Zr$_2$SiSe [P6$_3$/mmc, no. 194] was studied in r²SCAN, where its magnetic moment equals 0.00 μB per atom.
Within r²SCAN, La$_3$BiS$_6$ (lanthanum bismuth sulfide) [Pmn2$_1$, no. 31] is found to have a magnetic moment of 0.00 μB per atom.
Within r²SCAN, LuCoTe (lutetium cobalt telluride) [F$\bar{4}$3m, no. 216] is found to have a magnetic moment of 0.00 μB per atom.
α-Zr$_5$Si$_4$ was studied in r²SCAN, where its magnetic moment equals 0.00 μB per atom.
the Y-Cu-Ga compound YCu$_3$Ga$_2$ [P6/mmm, no. 191] was studied in r²SCAN, where its magnetic moment equals 0.00 μB per atom.
Tb$_5$Ge$_3$C [P6$_3$/mcm, no. 193] was studied in r²SCAN (remark: 4f moments left out), where its magnetic moment equals 0.00 μB per atom.
Within r²SCAN, Sc$_5$Hf$_2$N$_7$ (scandium hafnium nitride) [C2/m, no. 12] is found to have a magnetic moment of 0.00 μB per atom.
Within r²SCAN, YOsGe (yttrium osmium germanide) [Pnma, no. 62] is found to have a magnetic moment of 0.00 μB per atom.
MgSi2C2 [R-3m] was studied in HSE, where its magnetic moment equals 0.00 μB per atom.
B1 MgTe was studied in HSEsol, where its magnetic moment equals 0.00 μB per atom.
SnGeO$_2$ [P4mm, no. 99] was studied in r²SCAN, where its magnetic moment equals 0.00 μB per atom.
Within r2SCAN+rVV10, Al$_5$Nb$_3$O$_{12}$ (aluminum niobium oxide) [Cmcm, no. 63] is found to have a magnetic moment of 0.00 μB per atom.
AlTi$_4$Si$_2$N$_8$ [P6$_3$mc, no. 186] was studied in r²SCAN, where its magnetic moment equals 0.00 μB per atom.
Within r²SCAN, Ta2Zn3Al14Ge [R-3m] is found to have a magnetic moment of 0.00 μB per atom.
Within HSE, CaTiO$_2$ (calcium titanium oxide) [P6$_3$/mmc, no. 194] is found to have a magnetic moment of 0.00 μB per atom.
Within HSE06+D3, BiInTeSe [R3m, no. 160] is found to have a magnetic moment of 0.00 μB per atom.
Within HSE, TiSi$_2$N$_4$ [P$\bar{3}$m1, no. 164] is found to have a magnetic moment of 0.00 μB per atom.
Within r2SCAN+D4, Li$_2$LuCu$_2$Te$_4$ (lithium lutetium copper telluride) [P$\bar{3}$m1, no. 164] is found to have a magnetic moment of 0.00 μB per atom.
Mg$_3$ScTi$_{15}$N$_{20}$ (magnesium scandium titanium nitride) [R3m, no. 160] was studied in r²SCAN, where its magnetic moment equals 0.00 μB per atom.
Within HSE, Bi2Si2O7 [Fd-3m] is found to have a magnetic moment of 0.00 μB per atom.
ReMnB4 [Pmmn] was studied in r²SCAN, where its magnetic moment equals 0.00 μB per atom.
Ba$_2$TaO$_4$ (barium tantalum oxide) [I4/mmm, no. 139] was studied in HSE, where its magnetic moment equals 0.00 μB per atom.
Sc3HfN4 [P63/mmc] was studied in r²SCAN (remark: the magnetic order is undecided), where its magnetic moment equals 0.05 μB per atom.
KBa$_3$Ti$_2$Ta$_2$O$_{12}$ [P$\bar{4}$m2, no. 115] was studied in r²SCAN, where its magnetic moment equals 0.00 μB per atom.
Within r²SCAN, Os$_{11}$IrSi$_{12}$ (osmium iridium silicide) [P3, no. 143] (remark: the magnetic order is undecided) is found to have a magnetic moment of 0.04 μB per atom.
NaSn$_2$N$_2$ (sodium tin nitride) [R$\bar{3}$m, no. 166] was studied in r2SCAN+rVV10, where its magnetic moment equals 0.00 μB per atom.
Within optB86b-vdW, BaSe2 [P63/mmc] is found to have a magnetic moment of 0.00 μB per atom.
Y$_3$GaTe$_6$ (yttrium gallium telluride) [Cmc2$_1$, no. 36] was studied in r²SCAN, where its magnetic moment equals 0.00 μB per atom.
Ge$_2$Se$_3$ [R$\bar{3}$m, no. 166] was studied in vdW-DF3-opt2, where its magnetic moment equals 0.00 μB per atom.
Li2BaMo2O8 [C2/c] was studied in r²SCAN, where its magnetic moment equals 0.00 μB per atom.
Within r2SCAN+rVV10, Li$_3$Cu$_3$SeS$_2$ [Cmcm, no. 63] is found to have a magnetic moment of 0.00 μB per atom.
D022-TiGa$_3$ was studied in r²SCAN, where its magnetic moment equals 0.00 μB per atom.